DFT results

Task: estimate the PBEsol on HSE06 geometries result for a pair made of a Li dopant on a Ga site and H in an interstitial position (Li_Ga–H_i) in wurtzite gallium nitride (charge +1, spin 1, about Cs symmetry, nucleus: Ga with 4 N at 1.93 to 1.95 Å, 1.95 Å from the atom with the most spin, mean of 2 alike, the lower in isotropic coupling's size of 2 such) (remark: the isotropic part lacks core polarization).
Answer: isotropic hf interaction constant a of ⁶⁹Ga -33.7 MHz and anisotropic part (A∥ − a_iso)/2 of the ⁶⁹Ga hyperfine interaction 0.97 MHz